PBEsol + Landauer transport run on Mo substituting for Si at the Σ11 (113)[1-10] symmetric tilt grain boundary in fluorite CoSi2, 1.07 solute atoms per nm² (remark: the same calculation in r2SCAN missed its lab check on pure metals' clean boundaries; may not be converged) finished: specific resistance added to the clean boundary's = 0.71 fΩ m², specific resistance = 2.59 fΩ m², mean electron reflection probability = 67.7 %, Landauer conductance per area = 0.2618 ×10¹⁵ S/m²
PBEsol + Landauer transport run on nitrogen at a Σ5 (001) twist grain boundary in face-centered cubic copper, interstitial site, solute coverage 3.13 atoms/nm² (remark: the same calculation in r2SCAN missed its lab check on pure metals' clean boundaries; may not be converged) finished: specific resistance added to the clean boundary's = 0.433 fΩ m², specific resistance = 0.593 fΩ m², mean electron reflection probability = 39.7 %, Landauer conductance per area = 0.6690 ×10¹⁵ S/m²